Calculated properties

Within r²SCAN, orthorhombic CaNp2B6 (Cmmm) is found to have a net magnetic moment of 0.77 μB/atom.